Simulation summary

Calculations on KBe2BO3F2 (space group R32) (-0.75% biaxial strain in the (10-10) plane) with r2SCAN+D3(BJ) yield a mean clamped-ion dielectric constant of 2.157 and a n_avg (long-wavelength limit, mean over directions) of 1.468. In experiments on unstrained KBe2BO3F2 (R32), the refractive index is 1.401 (single crystal, at 589.3 nm, along c). With r2SCAN, we obtain for Cs2SeF2BrCl3 (space group No. 42) a mean clamped-ion dielectric constant of 2.987 and a n_avg (long-wavelength limit, mean over directions) of 1.728. Calculations on NbIrSi (space group No. 216) with PBEsol (remark: doubtful) yield a mean clamped-ion dielectric constant of 21.11 and a n_avg (long-wavelength limit, mean over directions) of 4.594. Calculations on Cs2Rb2AuIBr2 (space group No. 65) with r2SCAN yield a mean clamped-ion dielectric constant of 2.741 and a n_avg (long-wavelength limit, mean over directions) of 1.656. Calculations on RbICl2 (space group No. 194) with r2SCAN+D4 yield a mean clamped-ion dielectric constant of 2.443, a n_avg (long-wavelength limit, mean over directions) of 1.563 and a double refraction (n_e − n_o) of 0.423. With r2SCAN+D3(BJ)-ATM, we obtain for CaAl2SiGeO8 (space group No. 143) a mean clamped-ion dielectric constant of 2.620, a n_avg (long-wavelength limit, mean over directions) of 1.619 and a double refraction (n_e − n_o) of 0.000. Measurements on CaAl2SiGeO8 (phase not stated) find a refractive index of 1.615 (at 589 nm, greatest principal value). With PBEsol, we obtain for Na2LiAc3Sb3H3 (space group No. 155) (remark: doubtful) a mean clamped-ion dielectric constant of 11.83 and a n_avg (long-wavelength limit, mean over directions) of 3.440. With PBEsol, we obtain for BaCaTi2O6 (space group No. 146) a mean clamped-ion dielectric constant of 4.893, a n_avg (long-wavelength limit, mean over directions) of 2.212 and a double refraction (n_e − n_o) of -0.222.